DFT results

crystal & symmetry & system & functional & remark & defect formation enthalpy ΔH$_{f}$ [eV] \\
\hline
La$_{2}$PTe & R3m, #160 & neutral Te interstitial (Te$_{i}$), 28-atom cell, from the pure elements & r2SCAN & - & 1.07 \\
MgLa$_{12}$Al$_{3}$ & P4/mmm, #123 & neutral Mg on the La site (Mg$_{La}$) (site 1 of 5), 32-atom cell, from the pure elements & HSE06 & doubtful: it includes the strain energy of another functional's geometry & -0.25 \\
CsTe$_{2}$O$_{6}$ & Fd$\bar{3}$m, #227 & neutral O vacancy (V$_{O}$), 36-atom cell, from the pure elements & MACE-MPA-0 (machine-learned potential) & - & 1.16 \\
In$_{5}$GaP$_{3}$As$_{3}$ & Cm, #8 & neutral In vacancy (V$_{In}$) (site 4 of 5), 36-atom cell, from the pure elements & PBEsol & doubtful & 3.83 \\
W$_{9}$NiSi$_{6}$ & C2, #5 & neutral Si on the W site (Si$_{W}$) (15-fold site), 32-atom cell, from the pure elements & HSE06 & doubtful: it includes the strain energy of another functional's geometry & 1.31 \\
BaZnIn$_{6}$ & P4/mmm, #123 & neutral Ba interstitial (Ba$_{i}$), 32-atom cell, from the pure elements & r2SCAN & - & 1.50 \\
CaPdGa2Ge & I4mm & neutral Ca-on-Pd antisite, 25-atom cell, from the pure elements & HSE06 & doubtful: it includes the strain energy of another functional's geometry & 3.28 \\
SrCu$_{4}$As$_{2}$ & P4$_{2}$/mnm, #136 & neutral As interstitial (As$_{i}$), 28-atom cell, from the pure elements & r²SCAN+SOC & doubtful: it includes the strain energy of another functional's geometry & 2.15 \\
ordered Ge$_{0.125}$Si$_{0.875}$ & Pmn2$_{1}$, #31 & neutral Si on the Ge site (Si$_{Ge}$), 32-atom cell, Si-rich & r2SCAN & - & 0.02 \\
Mg$_{3}$Hf$_{2}$TaN$_{6}$ & C2/m, #12 & neutral Hf on the Mg site (Hf$_{Mg}$) (site 1 of 2), 36-atom cell, from the pure elements & r2SCAN & - & -1.27 \\
Ta$_{3}$MoSi$_{2}$ & Fmm2, #42 & neutral Si on the Mo site (Si$_{Mo}$), 36-atom cell, from the pure elements & PBEsol & - & 1.45 \\
WPt$_{2}$Ge$_{3}$ & Pmc2$_{1}$, #26 & neutral Ge vacancy (V$_{Ge}$) (next to 2 Ge, 5 Pt and 1 W), 24-atom cell, from the pure elements & r2SCAN & - & 2.26 \\
Mg$_{4}$CuGa & C2/c, #15 & neutral Cu on the Ga site (Cu$_{Ga}$), 24-atom cell, from the pure elements & HSE06 & doubtful: it includes the strain energy of another functional's geometry & 0.29 \\
ordered Zr$_{0.875}$Ti$_{0.125}$N & P4/mmm, #123 & neutral B in an interstitial position (B$_{i}$), 32-atom cell, from the pure elements & r²SCAN+SOC & doubtful: it includes the strain energy of another functional's geometry & 3.20 \\
Cu$_{5}$ZnO$_{8}$ & F$\bar{4}$3m, #216 & neutral Zn on the Cu site (Zn$_{Cu}$) (4-fold site), 28-atom cell, from the pure elements & PBEsol & - & -1.65 \\
TaRhNi$_{4}$ & F$\bar{4}$3m, #216 & neutral Ta vacancy (V$_{Ta}$), 24-atom cell, from the pure elements & revTPSS & doubtful: it includes the strain energy of another functional's geometry & 6.03 \\